Relaxed structures from a DFT study of the reaction P-O + H2S → P-SH + H-O of one molecule with one P-O bond in borophosphosilicate glass with three B and two P to 14 Si (modelled as Si28B6P4O75)

They can include metastable forms, forms that only their symmetry keeps from distorting, and reference structures, such as a clean host or a free molecule. Many lattices were held, and may come from another functional. Learned potentials proposed many of the starting structures, and made any amorphous part.

A cell of the film after the gas was taken out (6 B, 75 O, 4 P and 28 Si atoms), relaxed in r2SCAN+rVV10:
113
Lattice="11.6022 -0.2262 0.2442 -0.2275 11.764 -0.137 0.246 -0.1383 11.7051" pbc="T T T"
O 1.129 9.767 0.003
B 4.835 0.928 0.092
O 8.443 1.449 0.185
Si 5.809 8.417 0.202
O 4.782 9.615 0.506
O 5.227 6.97 0.659
O 2.56 3.404 0.819
O 9.784 3.574 0.757
O 8.167 10.737 0.793
Si 9.28 0.322 0.976
Si 10.253 5.102 1
O 7.171 8.622 1.056
O 0.172 5.427 1.293
O 2.336 7.892 1.263
P 1.713 9.216 1.322
O 4.791 0.428 1.37
B 7.881 9.663 1.581
Si 4.251 10.646 1.609
O 2.639 10.391 1.791
O 4.457 4.72 1.897
P 3.033 4.071 2.017
O 6.944 5.492 2.003
Si 5.408 6.033 1.973
O 9.309 5.841 2.069
B 0.953 5.87 2.322
O 0.47 9.285 2.266
O 9.504 0.783 2.537
B 8.049 6.141 2.484
O 2.161 5.251 2.597
O 8.316 9.63 2.871
O 5.021 10.331 2.983
O 0.526 6.803 3.228
O 3.164 3.11 3.251
O 5.066 6.857 3.313
O 7.893 7.107 3.425
Si 0.126 8.329 3.562
O 7.53 0.945 4.036
Si 8.604 8.465 3.957
P 9.095 0.773 4.052
O 10.174 8.217 4.096
O 5.255 2.107 4.489
O 9.554 2.185 4.583
Si 4.673 10.226 4.557
Si 3.769 2.696 4.703
O 3.092 10.419 4.731
O 9.385 11.436 4.715
O 0.938 8.921 4.793
Si 5.029 7.179 4.89
Si 6.33 1.098 5.146
O 5.079 8.778 5.117
O 0.326 1.887 5.282
O 5.484 11.4 5.309
O 2.885 1.531 5.378
O 7.934 8.695 5.412
O 1.417 5.047 5.479
O 3.642 6.591 5.464
Si 1.835 9.942 5.632
O 3.796 3.995 5.667
O 10.774 4.114 5.706
B 0.107 5.275 5.748
O 6.306 6.601 5.727
Si 10.594 2.51 5.807
Si 1.497 1.159 6.125
Si 2.908 5.295 6.066
O 1.094 11.319 6.059
Si 7.504 7.482 6.4
O 6.842 1.726 6.545
O 11.343 6.251 6.563
O 8.846 6.535 6.628
O 2.374 9.053 6.865
O 10.051 2.207 7.29
P 10.184 6.987 7.329
O 10.419 8.419 7.412
O 1.446 1.809 7.604
O 2.778 5.469 7.65
O 7.022 7.988 7.846
Si 6.797 1.416 8.136
O 4.51 8.456 8.348
Si 3.093 9.201 8.287
O 5.753 0.229 8.445
O 3.235 10.789 8.531
O 8.236 0.919 8.631
Si 9.697 1.58 8.728
O 10.103 6.263 8.727
Si 5.842 7.74 8.913
O 3.622 1.638 9.012
O 6.392 2.72 9.011
Si 2.076 2.105 9.067
Si 4.354 0.219 9.238
O 10.662 0.402 9.207
Si 2.266 5.227 9.162
O 5.601 6.158 9.165
O 2.002 3.663 9.381
O 0.872 5.96 9.426
O 2.13 8.582 9.425
O 0.357 10.56 9.6
O 9.754 2.729 9.885
B 4.753 5.459 9.985
Si 11.066 6.381 10.047
O 3.431 5.81 10.107
O 1.269 1.292 10.207
Si 0.878 9.195 10.221
O 6.322 8.346 10.326
Si 11.644 0.014 10.419
O 11.29 7.899 10.536
Si 6.223 3.155 10.572
O 5.186 4.364 10.648
O 4.546 -0.011 10.824
O 7.659 3.609 11.172
Si 9.042 2.801 11.349
O 10.325 5.64 11.251
O 5.681 1.968 11.521
O 10.926 -0.023 11.886

A cell of the film with the gas or its products, at a minimum along the reaction's path (6 B, 2 H, 75 O, 4 P, 1 S and 28 Si atoms), relaxed in r2SCAN+rVV10:
116
Lattice="11.586 -0.1033 0.2494 -0.1051 11.793 0.2544 0.2481 0.2535 11.7058" pbc="T T T"
O 0.003 9.572 0.286
Si 7.429 2.294 0.43
O 8.503 1.065 0.459
O 0.385 6.504 0.547
Si 1.95 6.88 0.683
O 2.137 8.513 0.836
O 1.857 10.988 0.877
O 6.012 1.701 0.986
O 9.709 7.776 0.957
Si 5.435 10.33 1.289
O 7.033 10.628 1.332
O 7.884 3.521 1.36
B 5.982 7.68 1.412
Si 10.617 6.612 1.641
O 5.196 8.782 1.67
O 9.729 5.317 1.87
O 11.564 0.616 1.964
O 2.674 6.194 1.954
Si 1.278 11.753 2.203
O 2.472 1.069 2.302
Si 5.53 1.057 2.389
Si 9.02 3.977 2.411
O 4.803 11.359 2.374
O 10.072 2.757 2.496
O 6.231 6.847 2.459
Si 10.478 1.273 2.963
O 9.228 0.23 3.056
O 4.443 1.993 3.122
O 11.216 7.155 3.082
B 3.126 1.69 3.307
O 6.756 1.027 3.425
O 1.081 10.661 3.372
H 8.844 7.193 3.543
Si 2.822 6.07 3.563
S 8.691 8.517 3.675
O 8.296 4.281 3.821
Si 5.761 7.072 4.015
Si 8.005 0.312 4.118
O 2.585 4.578 4.085
O 4.206 6.636 4.1
P 0.083 6.589 4.168
O 1.616 6.969 4.228
O 11.015 1.43 4.509
O 2.528 2.058 4.472
O 11.326 5.074 4.521
O 5.776 8.578 4.588
B 1.449 10.532 4.676
O 6.679 6.108 4.914
O 7.509 10.642 4.908
H 8.808 8.416 5.007
O 2.655 11.007 5.098
Si 2.84 3.463 5.219
Si 7.612 4.82 5.177
O 8.521 1.248 5.341
O 11.101 7.382 5.55
O 0.573 9.931 5.528
Si 6.336 9.734 5.555
O 4.368 3.674 5.699
Si 10.035 1.593 5.794
O 6.736 3.642 5.845
O 5.142 10.773 5.846
B 5.524 3.143 6.209
O 8.783 5.254 6.227
Si 0.167 8.594 6.305
Si 3.627 10.811 6.386
O 10.131 3.013 6.523
O 1.841 3.49 6.498
O 10.476 0.465 6.887
O 6.91 9.043 6.906
O 3.609 0.251 7.145
O 5.486 2.099 7.085
O 1.43 7.973 7.072
O 3.311 9.435 7.13
Si 9.575 4.32 7.288
B 2.612 8.393 7.622
O 10.559 8.792 7.571
O 0.914 1.299 7.807
Si 1.724 2.721 7.918
Si 4.367 1.385 8.013
O 10.884 5.058 7.969
P 11.05 0.663 8.336
O 3.187 2.386 8.491
O 8.539 3.942 8.452
Si 7.203 9.357 8.462
O 3.15 7.685 8.642
O 8.624 10.128 8.631
Si 10.152 9.667 8.845
O 0.875 3.631 8.949
O 5.974 4.399 8.951
O 3.697 5.156 9.011
O 5.986 10.258 9.02
O 11.151 10.96 9.005
O 1.155 6.041 9.074
O 5.114 0.822 9.316
O 10.253 1.456 9.258
B 5.025 5.304 9.327
O 7.341 8.001 9.319
P 11.622 4.844 9.354
Si 2.705 6.376 9.457
Si 7.486 4.263 9.607
O 5.359 6.431 10.043
O 10.369 8.789 10.185
Si 5.848 11.391 10.17
O 2.18 10.041 10.33
O 7.798 5.663 10.387
Si 6.84 6.965 10.445
O 10.757 4.861 10.519
O 7.424 3.047 10.641
O 7.361 11.787 10.599
O 2.86 6.607 11.039
O 5.107 10.843 11.504
Si 10.368 9.282 11.722
P 1.778 9.978 11.725
O 9.49 10.618 11.802
O 6.753 7.697 11.877
Si 8.244 11.616 11.949

A cell of the film with the gas or its products, at a minimum along the reaction's path (6 B, 2 H, 75 O, 4 P, 1 S and 28 Si atoms), relaxed in r2SCAN+rVV10:
116
Lattice="11.586 -0.1033 0.2494 -0.1051 11.793 0.2544 0.2481 0.2535 11.7058" pbc="T T T"
O 8.52 1.014 0.394
Si 7.443 2.241 0.381
O -0.06 9.477 0.381
O 0.403 6.473 0.639
Si 1.967 6.86 0.708
O 2.133 8.499 0.847
O 6.03 1.638 0.928
O 9.666 7.666 0.907
O 1.753 10.969 0.861
O 7.873 3.447 1.344
Si 5.401 10.332 1.311
B 5.999 7.701 1.366
O 6.998 10.644 1.357
Si 10.576 6.548 1.654
O 5.209 8.779 1.717
O 9.734 5.221 1.813
O 11.289 0.337 2.009
O 2.758 6.204 1.958
Si 1.101 11.665 2.193
O 2.16 1.099 2.257
Si 5.399 1.132 2.324
O 6.279 6.8 2.349
O 10.096 2.68 2.419
Si 9.036 3.895 2.369
O 4.749 11.386 2.367
O 4.2 2.102 2.772
Si 10.292 1.183 2.964
O 8.889 0.358 3.091
B 2.925 1.777 3.136
O 11.066 7.077 3.139
H 8.358 9.822 3.095
O 1.052 10.535 3.338
H 10.244 9.469 3.369
O 6.471 1.242 3.533
Si 2.893 6.174 3.574
O 8.359 4.162 3.81
S 9.084 8.966 3.822
Si 5.861 7.043 3.912
P 0.092 6.493 4.15
O 4.253 6.867 4.07
O 1.596 7.009 4.15
Si 7.722 0.492 4.217
O 2.781 4.705 4.177
O 2.449 2.159 4.346
O 6.252 8.52 4.408
O 10.851 1.329 4.499
O 11.489 4.946 4.452
B 1.354 10.424 4.661
O 6.683 5.99 4.792
Si 7.673 4.771 5.133
O 7.09 10.902 5.068
O 2.502 10.967 5.144
Si 2.919 3.461 5.185
O 8.381 1.348 5.424
O 0.463 9.767 5.449
O 4.461 3.45 5.642
O 11.079 7.192 5.585
Si 6.291 9.614 5.584
Si 9.934 1.583 5.815
O 6.811 3.637 5.88
O 4.785 10.034 5.922
O 8.837 5.253 6.171
B 5.628 3.098 6.258
Si 0.11 8.458 6.296
Si 3.444 10.729 6.448
O 10.133 3 6.534
O 1.937 3.49 6.476
O 3.852 0.353 6.869
O 10.382 0.45 6.897
O 6.996 8.988 6.897
O 1.41 7.875 7.045
O 5.638 2.18 7.265
Si 9.594 4.333 7.271
O 2.752 9.769 7.522
O 10.534 8.684 7.586
O 0.912 1.277 7.679
B 2.409 8.484 7.765
Si 1.755 2.679 7.862
O 10.92 5.042 7.946
Si 4.438 1.367 7.981
P 11.068 0.623 8.298
O 8.55 4.014 8.445
O 3.196 2.291 8.46
Si 7.27 9.296 8.452
O 8.658 10.12 8.642
O 3.074 7.758 8.695
Si 10.181 9.628 8.828
O 0.912 3.591 8.896
O 11.201 10.911 8.917
O 5.989 4.441 8.964
O 3.722 5.211 8.978
O 6.007 10.122 9.039
O 1.166 6.007 9.086
O 5.06 0.666 9.278
O 10.34 1.395 9.292
P 11.65 4.796 9.331
B 5.047 5.361 9.307
O 7.468 7.929 9.281
Si 2.703 6.393 9.462
Si 7.497 4.274 9.616
O 5.38 6.5 10.002
O 10.413 8.773 10.179
Si 5.824 11.276 10.162
O 2.038 9.986 10.337
Si 6.875 6.976 10.434
O 10.778 4.779 10.491
O 7.78 5.637 10.473
O 7.447 3.011 10.594
O 7.326 11.715 10.59
O 2.854 6.582 11.052
O 5.08 10.774 11.513
Si 10.331 9.203 11.727
P 1.699 9.93 11.747
O 6.746 7.81 11.809
O 9.433 10.526 11.817
Si 8.217 11.564 11.934

A cell of the film with the gas or its products, at a minimum along the reaction's path (6 B, 2 H, 75 O, 4 P, 1 S and 28 Si atoms), relaxed in r2SCAN+rVV10:
116
Lattice="11.586 -0.1033 0.2494 -0.1051 11.793 0.2544 0.2481 0.2535 11.7058" pbc="T T T"
O -0.024 9.604 0.221
O 8.406 1.16 0.401
Si 7.295 2.352 0.466
O 0.182 6.665 0.597
Si 1.776 6.885 0.693
O 2.097 8.505 0.769
O 1.841 10.976 0.902
O 5.909 1.734 1.062
O 9.585 7.972 1.105
Si 5.447 10.324 1.24
B 6.244 7.751 1.304
O 7.033 10.687 1.274
O 7.823 3.577 1.359
O 5.325 8.749 1.58
Si 10.452 6.748 1.743
O 11.559 0.663 1.901
O 9.593 5.424 1.947
O 2.386 6.176 1.999
O 2.469 1.139 2.232
Si 1.27 11.81 2.187
O 6.717 7.014 2.349
Si 5.459 1.007 2.438
O 10.091 2.813 2.381
Si 8.987 3.995 2.399
O 4.775 11.305 2.351
O 9.204 0.273 2.927
Si 10.453 1.321 2.875
B 3.045 1.9 3.198
O 11.087 7.237 3.214
O 4.404 1.916 3.258
O 6.723 0.972 3.418
O 1.033 10.792 3.413
O 4.511 6.341 3.498
Si 2.916 6.388 3.527
Si 5.952 6.972 3.799
O 8.308 4.085 3.856
Si 7.994 0.209 4.003
O 2.316 2.637 4.068
O 2.499 7.858 4.073
O 10.94 1.444 4.442
H 1.576 7.887 4.364
O 2.35 5.218 4.504
O 5.849 8.427 4.486
P 10.704 6.685 4.641
O 7.509 10.479 4.617
O 10.707 5.23 4.73
B 1.369 10.583 4.712
O 6.704 5.979 4.8
S 9.048 7.86 4.905
Si 7.534 4.652 5.141
Si 2.661 3.778 5.174
O 2.575 10.982 5.192
O 8.482 1.033 5.314
O 0.18 7.405 5.387
Si 6.326 9.677 5.378
O 0.435 9.98 5.514
O 4.21 3.76 5.63
O 5.127 10.734 5.609
Si 9.972 1.475 5.744
O 6.565 3.497 5.674
B 5.333 3.121 6.089
H 8.674 7.271 6.054
Si 3.687 10.719 6.341
O 8.55 5.059 6.354
Si 0.229 8.683 6.43
O 10.019 2.875 6.518
O 1.711 3.44 6.452
O 10.473 0.341 6.804
O 6.873 9.115 6.794
O 5.289 2.087 6.969
O 3.595 9.294 7.087
Si 9.463 4.146 7.331
O 1.427 8.414 7.432
O 3.546 11.886 7.426
O 10.486 8.639 7.579
O 0.857 1.211 7.758
B 2.743 8.483 7.758
Si 1.629 2.655 7.863
O 10.763 4.956 7.948
Si 4.289 1.335 7.977
P 11.008 0.532 8.267
O 3.082 2.306 8.44
Si 7.116 9.348 8.367
O 8.503 3.713 8.541
O 8.566 10.045 8.605
O 3.212 7.643 8.711
Si 10.079 9.557 8.842
O 0.782 3.555 8.91
O 5.942 4.441 8.858
O 1.149 5.976 8.865
O 11.124 10.826 8.925
O 5.944 10.28 8.966
O 3.659 5.119 9.062
O 7.155 7.921 9.112
O 10.183 1.296 9.189
O 5.098 0.859 9.28
P 11.589 4.807 9.293
B 4.985 5.278 9.362
Si 2.638 6.332 9.452
Si 7.412 4.235 9.584
Si 5.823 11.412 10.121
O 7.825 5.671 10.243
O 5.327 6.332 10.188
O 10.244 8.752 10.237
O 2.189 10.119 10.314
Si 6.831 6.945 10.352
O 10.811 4.914 10.512
O 7.337 11.82 10.528
O 7.181 3.127 10.708
O 2.617 6.519 11.046
O 5.102 10.854 11.464
O 6.913 7.774 11.729
Si 10.304 9.356 11.742
P 1.76 10.001 11.698
O 9.502 10.745 11.745
Si 8.219 11.699 11.882

A cell of the film after the reaction (6 B, 2 H, 75 O, 4 P, 1 S and 28 Si atoms), relaxed in r2SCAN+rVV10:
116
Lattice="11.586 -0.1033 0.2494 -0.1051 11.793 0.2544 0.2481 0.2535 11.7058" pbc="T T T"
O -0.041 9.626 0.297
O 8.407 1.162 0.407
Si 7.294 2.35 0.476
O 0.156 6.661 0.577
Si 1.743 6.88 0.729
O 2.061 8.507 0.877
O 1.85 10.99 0.927
O 5.907 1.736 1.076
O 9.565 7.967 1.107
Si 5.431 10.345 1.219
B 6.204 7.763 1.301
O 7.015 10.703 1.272
O 7.823 3.572 1.367
O 5.291 8.771 1.575
Si 10.434 6.743 1.743
O 11.527 0.606 1.943
O 9.571 5.42 1.939
O 2.335 6.177 2.049
Si 1.262 11.803 2.225
O 2.401 1.177 2.293
O 6.666 7.017 2.342
O 4.733 11.319 2.324
Si 5.429 1.012 2.443
O 10.094 2.806 2.384
Si 8.987 3.989 2.408
O 9.159 0.29 2.932
Si 10.427 1.312 2.892
B 3.019 1.974 3.202
O 11.094 7.226 3.198
O 4.377 1.937 3.251
H 2.459 8.601 3.299
O 6.669 0.948 3.45
O 1.102 10.726 3.415
O 4.474 6.343 3.523
Si 2.875 6.451 3.564
Si 5.927 6.964 3.803
O 8.29 4.06 3.859
Si 7.96 0.205 4.016
O 2.325 2.797 4.025
O 2.436 7.955 4.021
O 10.913 1.429 4.458
O 5.827 8.419 4.494
O 10.686 5.18 4.635
O 2.327 5.355 4.624
P 10.721 6.639 4.618
O 7.501 10.466 4.616
B 1.359 10.501 4.738
O 6.697 5.97 4.787
S 9.069 7.841 4.883
Si 7.537 4.654 5.144
Si 2.662 3.873 5.197
O 8.451 1.027 5.328
O 2.558 10.875 5.255
O 0.153 7.28 5.418
Si 6.329 9.66 5.386
O 0.383 9.909 5.483
O 4.218 3.842 5.63
O 5.129 10.717 5.628
O 6.567 3.51 5.706
Si 9.943 1.465 5.76
H 8.697 7.28 6.045
B 5.317 3.155 6.083
O 8.563 5.063 6.349
Si 0.259 8.587 6.389
Si 3.701 10.674 6.382
O 9.999 2.864 6.535
O 1.729 3.46 6.464
O 10.439 0.326 6.815
O 6.897 9.094 6.79
O 5.229 2.087 6.917
O 3.675 9.261 7.157
Si 9.452 4.143 7.341
O 1.507 8.345 7.334
O 3.539 11.858 7.445
O 10.561 8.569 7.61
O 0.848 1.218 7.715
B 2.786 8.434 7.758
Si 1.627 2.654 7.861
Si 4.279 1.328 7.964
O 10.754 4.939 7.97
P 11.014 0.513 8.262
Si 7.149 9.331 8.362
O 3.07 2.284 8.451
O 8.475 3.718 8.542
O 8.616 9.992 8.597
O 3.201 7.616 8.753
Si 10.136 9.52 8.838
O 0.782 3.542 8.919
O 5.914 4.427 8.881
O 1.117 5.968 8.935
O 5.992 10.293 8.944
O 11.163 10.808 8.901
O 3.627 5.092 9.119
O 7.142 7.909 9.116
O 5.131 0.872 9.248
O 10.208 1.263 9.212
P 11.568 4.78 9.321
B 4.959 5.262 9.393
Si 2.617 6.318 9.501
Si 7.392 4.232 9.596
Si 5.85 11.423 10.096
O 5.308 6.326 10.202
O 7.801 5.667 10.26
O 10.3 8.757 10.258
Si 6.809 6.943 10.36
O 2.171 10.05 10.374
O 10.775 4.853 10.533
O 7.357 11.83 10.52
O 7.172 3.119 10.717
O 2.624 6.537 11.094
O 5.109 10.866 11.432
O 6.879 7.79 11.728
Si 10.303 9.358 11.762
P 1.74 9.995 11.761
O 9.492 10.738 11.755
Si 8.219 11.703 11.885

A cell of the film with the gas or its products, at a minimum along the reaction's path (6 B, 2 H, 75 O, 4 P, 1 S and 28 Si atoms), relaxed in r2SCAN+rVV10:
116
Lattice="11.586 -0.1033 0.2494 -0.1051 11.793 0.2544 0.2481 0.2535 11.7058" pbc="T T T"
O 8.386 1.079 0.53
Si 7.302 2.296 0.464
O 0.002 9.683 0.531
Si 1.881 6.954 0.759
O 0.308 6.658 0.928
O 2.16 8.577 0.851
O 5.883 1.71 1.03
O 9.609 7.919 1.045
O 1.955 11.054 0.954
Si 5.411 10.258 1.29
O 7.766 3.545 1.361
B 5.981 7.628 1.418
O 7.021 10.534 1.361
O 0.172 0.95 1.638
O 5.17 8.71 1.676
O 9.581 5.382 1.846
Si 10.416 6.735 1.805
O 2.765 6.259 1.926
Si 1.504 0.108 1.987
Si 5.567 0.946 2.429
O 2.644 1.158 2.373
O 10.007 2.804 2.412
Si 8.929 4.009 2.384
O 4.787 11.281 2.385
O 6.231 6.793 2.467
O 9.49 0.16 2.931
Si 10.591 1.376 2.873
O 6.941 0.816 3.231
O 10.674 7.304 3.336
B 3.262 1.739 3.431
O 4.621 1.826 3.406
O 1.079 10.865 3.436
Si 2.76 6.276 3.549
O 8.246 4.263 3.826
Si 8.227 0.211 3.951
Si 5.746 7.078 4.008
O 1.431 7.172 3.954
O 4.125 6.922 4.111
O 2.523 4.833 4.192
O 11.152 1.596 4.407
P 11.517 6.578 4.44
O 2.587 2.264 4.486
O 11.321 5.135 4.477
O 6.138 8.555 4.506
B 1.492 10.563 4.698
O 7.788 10.563 4.846
O 6.534 6.011 4.914
O 8.676 1.327 5.038
O 2.751 10.906 5.104
Si 7.549 4.788 5.177
Si 2.843 3.667 5.25
Si 6.567 9.735 5.516
O 0.595 9.929 5.511
Si 10.122 1.664 5.661
O 4.386 3.938 5.66
O 11.131 7.354 5.72
O 5.308 10.745 5.719
O 6.716 3.584 5.885
B 5.43 3.241 6.199
O 8.704 5.249 6.236
Si 3.809 10.732 6.329
Si 0.291 8.601 6.357
O 10.086 3.038 6.484
O 1.894 3.616 6.564
O 10.584 0.505 6.729
O 1.656 7.997 6.936
O 7.028 9.078 6.921
O 5.22 2.191 7.026
O 3.688 0.135 7.12
O 3.627 9.322 7.08
H 7.487 1.971 7.156
Si 9.507 4.312 7.287
S 7.608 0.731 7.626
B 2.804 8.374 7.581
O 0.936 1.362 7.713
O 10.792 8.762 7.743
Si 1.723 2.779 7.939
Si 4.297 1.33 8.025
O 10.807 5.045 7.973
P 11.084 0.711 8.202
H 8.537 1.07 8.54
O 8.471 3.916 8.456
Si 7.25 9.282 8.505
O 3.121 2.309 8.558
O 3.177 7.715 8.704
O 8.701 9.974 8.772
O 1.124 6.085 8.923
Si 10.27 9.666 8.946
O 11.161 11.042 8.95
O 0.841 3.663 8.967
O 5.9 4.4 8.975
O 10.273 1.536 9.097
O 3.623 5.165 9.089
O 6.021 10.14 9.108
O 5.023 0.746 9.334
P 11.597 4.891 9.33
O 7.294 7.867 9.279
B 4.953 5.289 9.407
Si 2.629 6.41 9.467
Si 7.414 4.224 9.621
O 5.296 6.375 10.179
Si 5.826 11.347 10.172
O 10.565 8.894 10.33
O 7.754 5.596 10.427
O 2.023 10.142 10.394
O 10.794 4.975 10.536
Si 6.809 6.908 10.476
O 7.334 2.998 10.647
O 7.313 11.764 10.676
O 2.593 6.633 11.052
O 5.084 10.79 11.514
P 1.758 10.068 11.821
O 9.52 10.735 11.832
O 6.779 7.677 11.89
Si 10.402 9.401 11.851
Si 8.196 11.615 12.017

A cell of the film with the gas or its products, at a minimum along the reaction's path (6 B, 2 H, 75 O, 4 P, 1 S and 28 Si atoms), relaxed in r2SCAN+rVV10:
116
Lattice="11.586 -0.1033 0.2494 -0.1051 11.793 0.2544 0.2481 0.2535 11.7058" pbc="T T T"
O 8.447 1.131 0.285
Si 7.392 2.372 0.406
O 2.128 8.703 0.566
Si 1.851 7.101 0.743
O 1.476 11.047 0.905
O 6.05 1.79 1.11
O 0.323 6.843 1.151
O 7.943 3.602 1.271
B 5.856 7.828 1.29
Si 5.312 10.468 1.266
O 6.913 10.757 1.295
O 9.584 8.075 1.393
O 5.099 8.914 1.658
O 9.64 5.502 1.885
O 2.894 6.585 1.855
Si 10.442 6.867 2.046
O 11.257 0.52 2.092
O 6.116 6.874 2.23
O 10.19 2.911 2.338
Si 9.07 4.074 2.325
Si 0.968 11.659 2.326
Si 5.356 1.187 2.435
O 4.689 11.479 2.365
O 2.146 0.933 2.55
O 4.127 2.132 2.854
O 8.831 0.683 3.028
Si 10.274 1.436 2.976
B 2.867 1.802 3.275
O 0.782 10.477 3.403
Si 2.914 6.392 3.452
O 10.714 7.213 3.639
O 6.365 1.187 3.708
O 8.397 4.202 3.79
O 2.922 4.842 3.818
Si 5.819 7.11 3.821
O 1.55 7.104 4.034
O 4.218 7.069 4.108
Si 7.743 0.511 4.215
P 0.105 6.498 4.319
O 6.345 8.546 4.271
O 2.393 2.387 4.411
O 11.584 4.95 4.41
O 10.757 1.576 4.53
O 6.62 5.989 4.638
B 1.052 10.277 4.734
O 7.393 10.772 4.861
Si 3.058 3.755 4.984
Si 7.664 4.848 5.066
O 2.239 10.708 5.245
Si 6.271 9.728 5.35
O 4.608 3.596 5.37
O 4.825 10.443 5.363
O 8.349 1.229 5.536
O 0.074 9.636 5.451
Si 9.866 1.657 5.881
O 6.902 3.672 5.852
O 11.402 6.933 5.981
B 5.675 3.153 6.094
O 8.76 5.402 6.148
O 2.273 4.206 6.339
Si 3.5 10.74 6.254
O 9.88 3.076 6.612
O 3.789 0.375 6.713
Si 11.617 8.339 6.784
O 6.62 9.114 6.799
O 10.518 0.562 6.923
O 0.889 2.123 6.906
O 5.582 2.209 7.064
Si 9.388 4.44 7.298
O 1.407 8.416 7.325
O 3.46 9.596 7.384
P 0.214 0.878 7.556
Si 1.913 3.224 7.562
Si 4.366 1.427 7.789
O 10.356 8.333 7.779
O 0.993 11.49 7.772
B 2.613 8.684 7.89
O 10.716 5.122 7.978
O 3.174 2.459 8.183
Si 6.901 9.252 8.372
O 8.312 4.146 8.45
O 8.393 9.824 8.62
O 1.031 3.923 8.721
H 0.171 10.608 8.728
O 0.955 6.308 8.938
O 3.045 7.906 8.923
O 5.738 4.513 9.009
O 3.465 5.304 9.039
Si 9.819 9.195 9.032
O 5.806 10.218 9.043
O 4.967 0.808 9.146
O 6.83 7.8 9.07
P 11.584 4.967 9.271
O 10.891 10.3 9.441
B 4.77 5.36 9.469
Si 2.479 6.527 9.511
Si 7.263 4.372 9.635
S 11.186 1.458 9.66
H 10.757 0.215 9.963
Si 5.7 11.424 10.104
O 2.064 10.464 10.241
O 5.075 6.357 10.372
Si 6.575 7.004 10.447
O 10.847 4.788 10.508
O 7.588 5.742 10.459
O 9.68 8.399 10.468
O 7.234 11.813 10.512
O 7.256 3.12 10.633
O 2.383 6.553 11.103
O 4.968 11.002 11.491
P 1.601 10.139 11.578
O 6.616 7.982 11.726
Si 10.124 9.248 11.792
O 9.384 10.682 11.784
O 11.711 9.561 11.942
Si 8.119 11.67 11.872

A cell of the film after the reaction (6 B, 2 H, 75 O, 4 P, 1 S and 28 Si atoms), relaxed in r2SCAN+rVV10:
116
Lattice="11.586 -0.1033 0.2494 -0.1051 11.793 0.2544 0.2481 0.2535 11.7058" pbc="T T T"
O 8.58 1.349 0.284
Si 7.477 2.554 0.359
O 2.275 8.75 0.373
Si 1.928 7.188 0.767
O 6.211 1.921 1.136
O 7.989 3.873 1.111
Si 5.583 10.503 1.134
O 7.176 10.832 1.202
O 0.416 7.056 1.255
B 5.861 7.778 1.272
O 9.812 8.364 1.45
O 5.283 8.982 1.566
O 0.977 10.466 1.556
O 9.703 5.72 1.818
O 2.93 6.744 1.942
O 11.357 0.822 2.085
Si 10.52 7.062 2.101
Si 9.062 4.304 2.239
O 4.918 11.504 2.211
O 10.097 3.074 2.334
O 6.025 6.859 2.27
O 2.343 0.734 2.369
Si 5.506 1.207 2.39
Si 0.845 11.739 2.573
O 4.215 2.078 2.766
Si 10.28 1.619 2.987
O 8.927 0.7 3.083
B 2.952 1.695 3.105
Si 2.865 6.421 3.524
O 6.457 1.181 3.709
O 8.314 4.47 3.654
O 10.696 7.321 3.716
O 2.805 4.848 3.784
Si 5.762 7.179 3.853
O 0.422 11.111 3.979
O 1.501 7.111 4.132
O 6.225 8.686 4.132
O 2.375 2.312 4.177
O 4.181 7.043 4.217
Si 7.825 0.513 4.271
P 0.035 6.553 4.406
O 10.793 1.8 4.52
O 11.465 5.014 4.457
Si 3.01 3.659 4.846
O 6.638 6.181 4.754
Si 7.643 4.955 5.023
O 7.405 10.789 4.979
B 0.944 10.468 5.058
O 4.588 3.564 5.157
Si 6.211 9.756 5.326
O 4.809 10.546 5.423
O 2.245 10.678 5.406
O 8.454 1.244 5.579
O 6.869 3.711 5.678
O 0.082 9.613 5.661
Si 9.982 1.678 5.906
B 5.654 3.151 5.895
O 8.787 5.358 6.115
O 11.298 6.968 6.072
O 2.265 3.949 6.254
Si 3.517 10.713 6.392
O 10.01 3.048 6.726
Si 0.204 8.383 6.681
O 6.399 8.903 6.686
O 10.673 0.535 6.847
O 3.77 0.314 6.916
O 5.58 2.192 6.853
O 1.19 1.721 6.984
O 1.733 8.106 7.064
Si 9.383 4.412 7.287
Si 1.982 3.029 7.547
O 3.564 9.538 7.516
P 0.305 0.56 7.586
Si 4.5 1.448 7.793
B 2.72 8.551 7.893
O 0.89 11.062 7.878
O 10.622 5.147 8.064
O 10.832 8.387 8.198
O 3.331 2.488 8.267
O 8.207 4.038 8.316
Si 6.691 8.848 8.26
O 8.22 8.36 8.421
O 0.992 3.829 8.537
O 9.52 10.602 8.737
O 5.617 4.412 8.912
O 6.352 10.303 8.875
O 5.345 0.853 9.037
Si 9.578 9.017 8.969
O 3.37 5.276 9.055
O 0.887 6.194 9.059
O 5.875 7.738 9.108
O 2.907 7.915 9.087
H 8.873 11.157 9.201
P 11.562 4.813 9.272
Si 7.175 4.37 9.483
B 4.646 5.151 9.535
Si 2.399 6.475 9.603
S 11.269 1.131 9.676
H 0.744 0.612 10.012
Si 6.107 11.466 9.959
O 7.499 5.848 10.095
Si 6.275 6.864 10.422
O 7.64 11.883 10.418
O 10.871 4.479 10.506
O 7.24 3.209 10.588
O 9.674 8.66 10.557
O 4.976 5.905 10.652
O 2.25 11.314 11.001
O 2.365 6.498 11.203
O 0.328 9.668 11.225
O 5.355 10.984 11.308
O 6.543 7.782 11.705
Si 10.312 9.458 11.794
P 1.643 10.274 11.818
O 9.756 10.964 11.9
Si 8.414 11.852 11.875
